## MnSnS4 (P2/m)
rVV10 results
net spin moment: 0.5 μ_B/atom

## trigonal VMnCsCl₆ (#149), (112̄0)-oriented surface, slab thickness = 12.6 Å
r2SCAN+rVV10 results
net spin moment: 0.8 μ_B/atom

## tetragonal NdSF (#129), (001)-oriented surface, slab thickness = 6.8 Å
DFT (PBEsol) results
net spin moment: 1.0 μ_B/atom

## IrNiO4 (P2/c)
DFT (PBEsol) results
net spin moment: 0.1 μ_B/atom

## Pt5NiCu4 (P4/mmm), (110) surface, 3.8 Å film
hybrid DFT (HSE06) results
net spin moment: 0.3 μ_B/atom

## hexagonal Cu₂Co (#187), (112̄0)-oriented surface, slab thickness = 4.9 Å
DFT (r2SCAN) results
net spin moment: 0.6 μ_B/atom

## trigonal Re₂NiO₈ (#164), 2D sheet, 1 layer thick
rMS-RPBEl results
net spin moment: 0.2 μ_B/atom

## cubic AlCoRh₂ (#225), (110)-oriented surface, slab thickness = 4.2 Å
DFT (PBEsol) results
net spin moment: 0.8 μ_B/atom